First-principles data

Ga8FeDy2 (P4/mmm) / DFT (r2SCAN) / free-carrier plasma frequency 3.72 eV / Fermi-surface rms average of v_F 5.52 ×10⁵ m/s / ρλ 21.1 ×10⁻¹⁶ Ω m² / smallest principal plasma frequency 3.59 eV / Drude plasma energy (maximum over directions) 3.79 eV / electrical resistivity times electron mean free path (ρ·λ) for transport along the best axis 20.3 ×10⁻¹⁶ Ω m²
VRu2Ge (P4/mmm) / DFT (r2SCAN) / NN Ru–Ge separation 2.59 Å / NN Ru–V separation 2.59 Å
RuPaCrO6 (P-31c) / r2SCAN+U / E_form -2.42 eV/atom
In3Pt12Mo (P4/mmm) / DFT (r2SCAN) / stiffness coefficient c11 313 GPa / stiffness coefficient c12 191 GPa / stiffness coefficient c13 190 GPa / stiffness coefficient c33 303 GPa / stiffness coefficient c44 91.3 GPa / stiffness coefficient c66 96.1 GPa